an O vacancy with added 2 H near the interface of amorphous Al2O3 on ZnO(11-20), 0.5 Å into the ZnO from interface 1 by HSE06 (remark: one site in one model; not checked against measurements) => binding energy of 2 H relative to free atoms (positive = bound), in charge state +2 before and after 6.60 eV, binding energy of 2 H relative to free atoms (positive = bound), in charge state +1 before and after 3.60 eV, binding energy of 2 H relative to free atoms (positive = bound), in charge state 0 before and after 4.54 eV, binding energy relative to 2 free H atoms (positive if bound), Fermi level at the CBM of ZnO 5.80 eV
O-vacancy–2H complex near the interface of an orthorhombic Hf0.5Zr0.5O2(100) layer on amorphous SiO2, d = 1.8 Å from interface 1, in the o-Hf0.5Zr0.5O2 region by HISS (remark: one site in one model; the defect moves or rebonds away from this site; a nearby site is lower; a lower state of another sort isn't counted; not checked against measurements) => binding energy of 2 H relative to free atoms (positive = bound), in charge state +2 before and after 2.31 eV